DFT results

Calculations on SrCuGe (P213) with PBEsol yield a formation energy of -0.39 eV per atom. With PET-OMAD-S (machine-learned potential), we obtain for Sc3Au2Cu (P-3m1) a formation energy of -0.65 eV per atom. With HSE06, we obtain for Ag2TeI4 (I4/m) a formation energy of -0.33 eV per atom. Calculations on Ti3TaIn2 (P-3m1) with r²SCAN+SOC yield a formation energy of -0.20 eV per atom.